First-principles data

compound, case, theory, remark, ΔG° at 25 °C [kJ/mol]
"aqueous conversion of [Zn(C2H4N4)(H2O)5]²⁺ (octahedral, singlet, ligand bound by 1 ring N, protonated at ring N) to [Zn(C2H4N4)(H2O)4]²⁺ (trigonal bipyramidal, singlet, ligand bound by 1 ring N, protonated at ring N)", "balanced by liquid water; ligand, in any protonation state: 3-amino-1,2,4-triazole", ωB97M-V/SMD//B3LYP-D4 with no outer waters, not checked against measurements, 10.0
"the aqueous conversion of [CdCl(H2O)5]⁺ (octahedral, singlet) to [CdCl(H2O)6]⁺ (pentagonal bipyramidal, singlet)", balanced by liquid water, PBE0-D3(BJ)/SMD//B3LYP-D4 with no outer waters, not checked against measurements, 18.5
"aqueous conversion of [Cu(C4H3O6)(H2O)3]⁻ (square pyramidal, doublet, ligand bound by 1 alcohol O and 1 carboxyl O, protonated at alcohol O) to [Cu(C4H3O6)(H2O)3]⁻ (trigonal bipyramidal, doublet, ligand bound by 1 alcohol O and 1 carboxyl O, protonated at alcohol O)", "ligand, in any protonation state: L-tartrate", ωB97M-V/SMD//B3LYP-D4 with 12 explicit outer waters and a learned potential's vibrations, not checked against measurements; unsure by about 10 kJ/mol, 7.0
"the aqueous conversion of [TiO(OH)3]⁻ (tetrahedral, singlet) to [TiO(OH)3(H2O)]⁻ (trigonal bipyramidal, singlet)", balanced by liquid water, ωB97M-V/SMD//B3LYP-D4 with 12 explicit outer waters and a learned potential's vibrations, not checked against measurements; unsure by about 10 kJ/mol, 17.0
"aqueous conversion of [Co(CH2N5)(OH)(H2O)3] (trigonal bipyramidal, quartet, ligand bound by 1 ring N) to [Co(CH2N5)(OH)(H2O)2] (tetrahedral, quartet, ligand bound by 1 ring N)", "balanced by liquid water; ligand, in any protonation state: 5-aminotetrazolate", PBE0-D3(BJ)/SMD//B3LYP-D4 with no outer waters, not checked against measurements, -1.8
"aqueous conversion of [Y(C2H5O7P2)(OH)(H2O)6]⁻ (dodecahedral, singlet, ligand bound by 1 phosphoryl O, protonated at alcohol O and phosphoryl O) to [Y(C2H5O7P2)(OH)(H2O)4]⁻ (dodecahedral, singlet, ligand bound by 3 phosphoryl O, protonated at alcohol O and phosphoryl O)", "balanced by liquid water; ligand, in any protonation state: 1-hydroxyethane-1,1-diphosphonate", ωB97M-V/SMD//B3LYP-D4 with no outer waters, not checked against measurements, -22.0
"aqueous conversion of [Mn(HO2)2(H2O)4] (octahedral, sextet, ligand bound by 2 O, protonated at O ×2) to [Mn(HO2)(H2O2)(OH)(H2O)2] (trigonal bipyramidal, sextet, ligand bound by 1 O and 1 OH, protonated at O ×2 and coordinated O)", "balanced by liquid water; ligand, in any protonation state: peroxide", ωB97M-V/SMD//B3LYP-D4 with no outer waters, not checked against measurements, 7.8
"the aqueous conversion of [SiO2F(OH)]²⁻ (tetrahedral, singlet) to [SiF(OH)5]²⁻ (octahedral, singlet)", balanced by liquid water, ωB97M-V/SMD//B3LYP-D4 with 12 explicit outer waters and a learned potential's vibrations, not checked against measurements; unsure by about 10 kJ/mol, 40.0
"the aqueous conversion of [CoCl3(H2O)3]⁻ (octahedral, quartet) to [CoCl3(H2O)]⁻ (tetrahedral, quartet)", balanced by liquid water, ωB97M-V/SMD//B3LYP-D4 with 12 explicit outer waters and a learned potential's vibrations, not checked against measurements; unsure by about 10 kJ/mol, 3.0
"aqueous conversion of [Fe(NO3)2(H2O)4]⁺ (octahedral, sextet, ligand bound by 2 O) to [Fe(NO3)2(H2O)3]⁺ (pentagonal bipyramidal, sextet, ligand bound by 4 O)", "balanced by liquid water; ligand, in any protonation state: nitrate", ωB97M-V/SMD//B3LYP-D4 with 12 explicit outer waters and a learned potential's vibrations, not checked against measurements; unsure by about 10 kJ/mol, 3.0
"aqueous conversion of [Mo(OH)3(H2O)3]⁺ (distorted octahedral, triplet) to [Mo(OH)3(H2O)2]⁺ (trigonal bipyramidal, triplet)", mass-balanced with liquid-phase water, PBE0-D3(BJ)/SMD//B3LYP-D4 with no outer waters, not checked against measurements, -5.9
"aqueous conversion of [Zn(NO3)(H2O)5]⁺ (octahedral, singlet, ligand bound by 1 O) to [Zn(NO3)(H2O)4]⁺ (octahedral, singlet, ligand bound by 2 O)", "balanced by liquid water; ligand, in any protonation state: nitrate", PBE0-D3(BJ)/SMD//B3LYP-D4 with no outer waters, not checked against measurements, -4.0
"aqueous conversion of [Co(C6H5O7)(OH)(H2O)2]²⁻ (distorted octahedral, quartet, ligand bound by 1 alcohol OH and 2 carboxyl O, protonated at coordinated alcohol O) to [Co(C6H5O7)(OH)]²⁻ (tetrahedral, quartet, ligand bound by 1 alcohol OH and 2 carboxyl O, protonated at coordinated alcohol O)", "balanced by liquid water; ligand, in any protonation state: citrate", LC-ωPBE-D3(BJ)/SMD//B3LYP-D4 with no outer waters, not checked against measurements, -5.4
"the aqueous conversion of [ScF4(H2O)2]⁻ (octahedral, singlet) to [ScF4(H2O)]⁻ (trigonal bipyramidal, singlet)", balanced by liquid water, LC-ωPBE-D3(BJ)/SMD//B3LYP-D4 with no outer waters, not checked against measurements, 2.5
"aqueous conversion of [Ti(C4H3O5)(OH)(H2O)2] (octahedral, singlet, ligand bound by 1 alcohol O and 2 carboxyl O) to [Ti(C4H5O5)(OH)3] (octahedral, singlet, ligand bound by 1 alcohol OH and 2 carboxyl O, protonated at carboxyl O and coordinated alcohol O)", "balanced by liquid water; ligand, in any protonation state: L-malate", ωB97M-V/SMD//B3LYP-D4 with 12 explicit outer waters and a learned potential's vibrations, not checked against measurements; unsure by about 10 kJ/mol, 11.0
"aqueous conversion of [Si(C4H4O5)(OH)2(H2O)] (trigonal bipyramidal, singlet, ligand bound by 1 alcohol O and 1 carboxyl O, protonated at carboxyl O) to [Si(C4H5O5)(OH)3] (tetrahedral, singlet, ligand bound by 1 alcohol O, protonated at carboxyl O ×2)", "balanced by liquid water; ligand, in any protonation state: L-malate", PBE0-D3(BJ)/SMD//B3LYP-D4 with no outer waters, not checked against measurements, -11.3
"aqueous conversion of [Fe(NH3)(OH)(H2O)3]⁺ (trigonal bipyramidal, quintet) to [Fe(NH3)(OH)(H2O)4]⁺ (octahedral, quintet)", mass-balanced with liquid-phase water, ωB97M-V/SMD//B3LYP-D4 with 12 explicit outer waters and a learned potential's vibrations, not checked against measurements; unsure by about 10 kJ/mol, 7.0
"the aqueous conversion of [Fe(C2H8N2)(OH)(H2O)3]²⁺ (octahedral, sextet, ligand bound by 2 amine N) to [Fe(C2H9N2)(OH)2(H2O)3]²⁺ (octahedral, sextet, ligand bound by 1 amine N, protonated at amine N)", "balanced by liquid water; ligand, in any protonation state: ethylenediamine", ωB97M-V/SMD//B3LYP-D4 with 12 explicit outer waters and a learned potential's vibrations, not checked against measurements; unsure by about 10 kJ/mol, 21.0
"aqueous conversion of [Ca(NO3)(H2O)6]⁺ (distorted dodecahedral, singlet, ligand bound by 2 O) to [Ca(NO3)(H2O)5]⁺ (pentagonal bipyramidal, singlet, ligand bound by 2 O)", "balanced by liquid water; ligand, in any protonation state: nitrate", PBE0-D3(BJ)/SMD//B3LYP-D4 with no outer waters, not checked against measurements, -6.5
"the aqueous conversion of [Ni(C2H4NO2)(OH)(H2O)3] (octahedral, triplet, ligand bound by 1 amine N and 1 carboxyl O) to [Ni(C2H4NO2)(OH)(H2O)4] (octahedral, triplet, ligand bound by 1 amine N)", "balanced by liquid water; ligand, in any protonation state: glycinate", LC-ωPBE-D3(BJ)/SMD//B3LYP-D4 with no outer waters, not checked against measurements, 35.6
"the aqueous conversion of [CoCl(OH)(H2O)3] (trigonal bipyramidal, quartet) to [CoCl(OH)(H2O)4] (octahedral, quartet)", balanced by liquid water, LC-ωPBE-D3(BJ)/SMD//B3LYP-D4 with no outer waters, not checked against measurements, 13.9
"the aqueous conversion of [Sn(CH3N5)(OH)(H2O)2]⁺ (seesaw, singlet, ligand bound by 1 ring N, protonated at ring N) to [Sn(CH3N5)(OH)(H2O)]⁺ (trigonal pyramidal, singlet, ligand bound by 1 ring N, protonated at ring N)", "balanced by liquid water; ligand, in any protonation state: 5-aminotetrazolate", ωB97M-V/SMD//B3LYP-D4 with 12 explicit outer waters and a learned potential's vibrations, not checked against measurements; unsure by about 10 kJ/mol, 4.0
"aqueous conversion of [WO2(HPO4)(OH)(H2O)2]⁻ (distorted octahedral, singlet, ligand bound by 1 phosphoryl O, protonated at phosphoryl O) to [WO2(HPO4)(OH)(H2O)]⁻ (octahedral, singlet, ligand bound by 2 phosphoryl O, protonated at phosphoryl O)", "balanced by liquid water; ligand, in any protonation state: phosphate", PBE0-D3(BJ)/SMD//B3LYP-D4 with no outer waters, not checked against measurements, -4.9
"aqueous conversion of [NbOCl2(OH)2(H2O)]⁻ (distorted octahedral, singlet) to [NbOCl2(OH)2]⁻ (square pyramidal, singlet)", mass-balanced with liquid-phase water, LC-ωPBE-D3(BJ)/SMD//B3LYP-D4 with no outer waters, not checked against measurements, 4.3
"aqueous conversion of [In(C4H5NO4)(H2O)3]⁺ (octahedral, singlet, ligand bound by 1 amine N and 2 carboxyl O) to [In(C4H5NO4)(H2O)4]⁺ (capped trigonal prismatic, singlet, ligand bound by 1 amine N and 2 carboxyl O)", "balanced by liquid water; ligand, in any protonation state: L-aspartate", LC-ωPBE-D3(BJ)/SMD//B3LYP-D4 with no outer waters, not checked against measurements, 20.4
"the aqueous conversion of [Ni(C2H3O2)2(H2O)3] (octahedral, triplet, ligand bound by 3 carboxyl O) to [Ni(C2H3O2)2(H2O)4] (octahedral, triplet, ligand bound by 2 carboxyl O)", "balanced by liquid water; ligand, in any protonation state: acetate", ωB97M-V/SMD//B3LYP-D4 with 12 explicit outer waters and a learned potential's vibrations, not checked against measurements; unsure by about 10 kJ/mol, 0.0
"aqueous conversion of [Ga(HCO3)(OH)(H2O)4]⁺ (octahedral, singlet, ligand bound by 1 O, protonated at O) to [Ga(HCO3)(OH)(H2O)3]⁺ (octahedral, singlet, ligand bound by 2 O, protonated at O)", "balanced by liquid water; ligand, in any protonation state: carbonate", r2SCAN-D4/SMD//B3LYP-D4 with no outer waters, not checked against measurements, 11.5
"aqueous conversion of [Hf(C2H4NO2)(OH)5]²⁻ (pentagonal bipyramidal, singlet, ligand bound by 1 amine N and 1 carboxyl O) to [Hf(C2H4NO2)(OH)5]²⁻ (octahedral, singlet, ligand bound by 1 amine N)", "ligand, in any protonation state: glycinate", LC-ωPBE-D3(BJ)/SMD//B3LYP-D4 with no outer waters, not checked against measurements, 5.6
"the aqueous conversion of [MoCl2(OH)3(H2O)]⁻ (distorted octahedral, triplet) to [MoCl2(OH)3]⁻ (trigonal bipyramidal, triplet)", balanced by liquid water, LC-ωPBE-D3(BJ)/SMD//B3LYP-D4 with no outer waters, not checked against measurements, -11.9
"aqueous conversion of [Hf(H2NSO3)(OH)3(H2O)2] (distorted octahedral, singlet, ligand bound by 1 sulfuryl O) to [Hf(H2NSO3)(OH)3(H2O)3] (pentagonal bipyramidal, singlet, ligand bound by 1 sulfuryl O)", "balanced by liquid water; ligand, in any protonation state: sulfamate", PBE0-D3(BJ)/SMD//B3LYP-D4 with no outer waters, not checked against measurements, 34.8
"aqueous conversion of [Ti(C7H5O2)(OH)3(H2O)2] (distorted octahedral, singlet, ligand bound by 1 carboxyl O) to [Ti(C7H5O2)(OH)3] (trigonal bipyramidal, singlet, ligand bound by 2 carboxyl O)", "balanced by liquid water; ligand, in any protonation state: benzoate", r2SCAN-D4/SMD//B3LYP-D4 with no outer waters, not checked against measurements, 2.7
"aqueous conversion of [Mn(C4H4O6)(H2O)3] (octahedral, sextet, ligand bound by 1 alcohol OH and 2 carboxyl O, protonated at alcohol O and coordinated alcohol O) to [Mn(C4H4O6)(H2O)4] (octahedral, sextet, ligand bound by 2 carboxyl O, protonated at alcohol O ×2)", "balanced by liquid water; ligand, in any protonation state: L-tartrate", ωB97M-V/SMD//B3LYP-D4 with no outer waters, not checked against measurements, 6.9